Computed values

Task: estimate the PBE+D3(BJ) result for a (11-20)-oriented surface of AlGaNP (P3m1, No. 156) (t_film = 7.0 Å).
Answer: valence band maximum below the vacuum level 5.25 eV

Q: What does MACE-MPA-0+D3(BJ) (machine-learned potential) give for a neutral Se-on-S antisite defect (site 2 of 7) in ordered MoSe0.25S1.75 (Cm, No. 8) (24-atom simulation cell, with respect to the elemental phases)?
A: The formation enthalpy is 0.47 eV.

Q: What does LDA give for Au at the Zn position (site 1 of 2) in Zn2CdMgO4 (Pm, No. 6) (substituted fraction x = 1/8)?
A: The net spin magnetisation per cell is 0.995 μ_B and the largest local spin magnetic moment μ_spin is 0.331 μ_B.

Q: What does PBEsol+D3 give for a freestanding sheet of indium monosulfide (C2/m, No. 12) (thickness 1 layer)?
A: The cleaving energy is 0.65 J m-2.

Q: What does SevenNet-l3i5 (machine-learned potential) give for LiNa3B4O8 (P1, No. 1)?
A: The incompressibility is 42 GPa.

Q: What does PET-OMat-S (machine-learned potential) give for a neutral Al-on-In antisite defect in ordered In0.25Al0.75N (Pm, No. 6) (32-atom simulation cell, with respect to the elemental phases)?
A: The formation enthalpy is -3.40 eV.

Q: What does r²SCAN+rVV10 give for a neutral vacant N site (next to 3 Si and 1 Sn) in SnGeSi4N8 (R3m, No. 160) (28-atom simulation cell, with respect to the elemental phases) (remark: doubtful: it includes the strain energy of another functional's geometry)?
A: The formation enthalpy is 3.53 eV.

Q: What does LDA give for the (111) surface of Co (Fm-3m) (12.2 Å film) (remark: doubtful: it includes the strain energy of another functional's geometry)?
A: The surface energy per unit area is 2.63 J m-2.
As measured, Co (Fm-3m) has a mean surface energy of 2.282 J/m² (high temperature, near melting point).

Task: estimate the r²SCAN result for Ga at the Al position in AlNaSi (P4/nmm, No. 129) (substituted fraction x = 1/8).
Answer: substitutional energy 0.32 eV

Q: What does r²SCAN give for a neutral vacant Mg site (site 1 of 2) in Mg4GeSiO8 (P3m1, No. 156) (28-atom simulation cell, with respect to the elemental phases)?
A: The formation enthalpy is 9.22 eV.

Task: estimate the vdW-DF-cx result for a neutral vacant Nb site in NbTiB4 (P-3m1, No. 164) (54-site supercell).
Answer: near-Fermi-level density of states (DOS, window half-width ≈ 0.4 eV) 0.205 states/eV per atom

Task: estimate the r²SCAN result for a (11-20)-oriented surface of FeLiSSe (P3m1, No. 156) (t_film = 7.0 Å) (remark: doubtful).
Answer: electron work function 4.82 eV